First-principles data

delta-AuSn, Sn-site Ti (Ti_Sn), 1 in 16; DFT-r2SCAN; DOS within ~0.4 eV of EF 0.383 states/eV per atom; spin polarization near EF 13.31 %; net spin magnetic moment per cell 1.642 Bohr magnetons; largest local spin magnetic moment μ_spin 1.191 Bohr magnetons
HfSnS2Te2 (P3m1), Te-site Bi (Bi_Te) (site 4 of 4), 1 in 12; rVV10; DOS within ~0.4 eV of EF 0.411 states/eV per atom
CeIrSn (P-62m), Ir-site Au (Au_Ir) (next to 3 Ce and 6 Sn), 1 in 9; DFT-PBEsol; DOS within ~0.4 eV of EF 2.716 states/eV per atom; spin polarization near EF 31.47 %; net spin magnetic moment per cell 3.083 Bohr magnetons; largest local spin magnetic moment μ_spin 0.408 Bohr magnetons
VCr4Al (F-43m); BEEF-vdW; DOS within ~0.4 eV of EF 0.667 states/eV per atom
Ba3ZrCr2O9 (P-3m1), neutral O vacancy (V_O) (next to 2 Cr), 30-atom cell; BEEF-vdW; DOS within ~0.4 eV of EF 0.328 states/eV per atom; spin polarization near EF 99.89 %; net spin magnetic moment per cell 10 Bohr magnetons; largest local spin magnetic moment μ_spin 2.306 Bohr magnetons
Fe6Co2PtNi (P4mm); optB86b-vdW; DOS within ~0.4 eV of EF 0.934 states/eV per atom; spin polarization near EF -46.65 %; largest local spin magnetic moment μ_spin 2.843 Bohr magnetons
MgMnSn (P4/nmm); HSEsol; DOS within ~0.4 eV of EF 0.277 states/eV per atom; spin polarization near EF -20.60 %; largest local spin magnetic moment μ_spin 4.335 Bohr magnetons
W3VS5Se3 (Pm); r²SCAN+rVV10+SOC; DOS within ~0.4 eV of EF 0.262 states/eV per atom
Ag2Cu7 (C2/m), neutral N interstitial (N_i), 27-atom cell; DFT-r2SCAN; DOS within ~0.4 eV of EF 0.277 states/eV per atom
bcc Hf; DFT-HSE06; DOS within ~0.4 eV of EF 1.576 states/eV per atom
HfWTi2O8 (C2/m); DFT-HSE06; DOS within ~0.4 eV of EF 0.111 states/eV per atom; spin polarization near EF 99.07 %; largest local spin magnetic moment μ_spin 0.745 Bohr magnetons
LaPt4CuAlGa (P2/m); OFR2; DOS within ~0.4 eV of EF 0.417 states/eV per atom
MnCu4ZnAl2 (P4/mmm), neutral Cu vacancy, 32-atom cell; DFT-PBEsol; DOS within ~0.4 eV of EF 0.395 states/eV per atom; spin polarization near EF -18.49 %; net spin magnetic moment per cell 12.6 Bohr magnetons; largest local spin magnetic moment μ_spin 3.180 Bohr magnetons
W4Ni9 (R-3m); r²SCAN+rVV10; DOS within ~0.4 eV of EF 1.089 states/eV per atom
TiPdCuIn (F-43m), neutral Ti on the Pd site (Ti_Pd), 32-atom cell; DFT-PBEsol; DOS within ~0.4 eV of EF 0.681 states/eV per atom
V2Ir3Zn (P4/mmm), Cu substituting for Zn, 1 in 4; DFT-r2SCAN; DOS within ~0.4 eV of EF 0.832 states/eV per atom
Y8Ge5Te (I-4), Si substituting for Ge (site 1 of 2), 1 in 10; DFT-PBEsol; DOS within ~0.4 eV of EF 0.660 states/eV per atom
YNi2SiP (I4mm), neutral Si on the Ni site (Si_Ni), 25-atom cell; DFT (LDA); DOS within ~0.4 eV of EF 0.362 states/eV per atom
ZrFe10Si2 (C2/m), neutral Si vacancy (V_Si), 26-atom cell; DFT-PBEsol (remark: doubtful: it relaxed to a cell whose proportions differ from the given one's by over 8%); DOS within ~0.4 eV of EF 0.972 states/eV per atom; spin polarization near EF -7.95 %; net spin magnetic moment per cell 36.74 Bohr magnetons; largest local spin magnetic moment μ_spin 2.201 Bohr magnetons
Ba4SrInGa5 (P-6m2); DFT-PBEsol; DOS within ~0.4 eV of EF 0.594 states/eV per atom
Au2GeSb (R-3m), neutral Sb vacancy (V_Sb), 28-atom cell; DFT-HSE06 (remark: doubtful: the cell's symmetry or starting geometry may have kept it from a lower structure); DOS within ~0.4 eV of EF 0.434 states/eV per atom
ScCu2O4 (C2/c), Sc-site Mg (Mg_Sc), 1 in 4; r²SCAN+D3(BJ)-ATM (remark: doubtful: the cells may differ in a second way, such as a distortion that only some of them made, so their differences needn't come from the stated change); DOS within ~0.4 eV of EF 0.244 states/eV per atom
Ca2Pd3Al4Ge (P-4m2); DFT-HSE06; DOS within ~0.4 eV of EF 0.377 states/eV per atom
A15 Ta3Au (Pm-3n); SCAN; DOS within ~0.4 eV of EF 1.057 states/eV per atom
YMn4Si2 (Cmmm), neutral Mn on the Si site (Mn_Si), 28-atom cell; DFT-r2SCAN; DOS within ~0.4 eV of EF 0.702 states/eV per atom
Y2Ge2Bi (P4/mbm), Bi-site Sn (Sn_Bi), 1 in 6; DFT-HSE06; DOS within ~0.4 eV of EF 0.411 states/eV per atom
In3AsSb2 (Cm), Sb-site Te (Te_Sb) (next to 5 In and 1 Sb), 1 in 8; SOGGA; DOS within ~0.4 eV of EF 0.371 states/eV per atom
SrPd3Au2 (P6/mmm), neutral Sr on the Au site (Sr_Au), 36-atom cell; r²SCAN+SOC; DOS within ~0.4 eV of EF 0.450 states/eV per atom
Y2TiMnGa2B (Cm); r²SCAN+rVV10; DOS within ~0.4 eV of EF 0.558 states/eV per atom; spin polarization near EF 0.11 %; largest local spin magnetic moment μ_spin 3.072 Bohr magnetons; ΔH_mix relative to Y2Mn2Ga2B (C2/m) and Y2Ti2Ga2B (C2/m) -100.3 meV atom⁻¹
RhPtCu2 (P4/mmm), Pt-site Ga (Ga_Pt), 1 in 8; WC; DOS within ~0.4 eV of EF 1.255 states/eV per atom
HfW3N2 (P4mm), neutral W vacancy (V_W) (site 2 of 3), 24-atom cell; DFT-PBEsol; DOS within ~0.4 eV of EF 0.449 states/eV per atom
TaMoC2 (P3), Ta-site Nb (Nb_Ta) (site 1 of 3), 1 in 9; SCAN; DOS within ~0.4 eV of EF 0.297 states/eV per atom